{"formula": "TlGeTe3", "sg": "P-31m", "xc": "vdW-DF2", "density of electronic states g(E) within roughly 0.2 eV on either side of the Fermi level [states/eV per atom]": 0.464}
{"formula": "Pd5Ag", "sg": "C2/m", "case": "-2% biaxial strain in the (001) plane", "xc": "LDA", "density of electronic states g(E) within roughly 0.2 eV on either side of the Fermi level [states/eV per atom]": 1.583, "E_strained − E_unstrained [meV/atom]": 13.45, "average in-plane stress (tensile positive) [GPa]": -7.899}
{"formula": "YSc2AlN4", "sg": "Cm", "xc": "SOGGA11", "ΔEf [eV per atom]": -1.49}
{"formula": "C24H20Si", "sg": "P-42_1c", "case": "+0.5% (110) biaxial strain", "xc": "rVV10", "remark": "doubtful: the cell isn't fully relaxed", "directionally averaged hole effective mass (harmonic mean) [m_e]": 2.698, "E_strained − E_unstrained [meV/atom]": 0.057, "average in-plane stress (tensile positive) [GPa]": 0.051}
{"formula": "Cu2CoSnS4", "sg": "I-42m", "xc": "LDA", "remark": "not the ground state; doubtful: it includes the strain energy of another functional's geometry", "ΔEf [eV per atom]": -0.43}
{"formula": "ordered RuIn0.2Al0.8", "sg": "P4/mmm", "xc": "MACE-MPA-0 (machine-learned potential)", "lowest zone-centre optic mode frequency (negative when imaginary) [cm^-1]": 68.97}
{"formula": "TiPd3Si5", "sg": "Imm2", "xc": "MACE-MPA-0 (machine-learned potential)", "lowest zone-centre optic mode frequency (negative when imaginary) [cm^-1]": 52.78}
{"formula": "Y3Sb2Te", "sg": "P-3m1", "xc": "HSE06", "bulk elastic modulus [GPa]": 64}